We ran DFT-r2SCAN on AgIn (space group C2/m) and found that its atomic volume is 20.9 Å3/atom.
When Ge3S2SeTe3 (space group R3) (on the lattice of Hf3S2SeTe3) is calculated with HISS, the calculated energy band gap is 0.00 eV.
We ran HSE03 on V₂Al₃Zn₃ (space group C222) and found that its electronic DOS in a window of about ±0.4 eV centered on the Fermi energy is 0.307 states/eV per atom, its spin polarisation near the Fermi level is -79.58 % and its largest atomic spin magnetic moment is 1.806 Bohr magnetons.
When Al₂In₃Ga₃N₈ (space group P3m1) is calculated with DFT (LDA) (remark: doubtful: it includes the strain energy of another functional's geometry), the heat of formation is -0.73 eV atom⁻¹.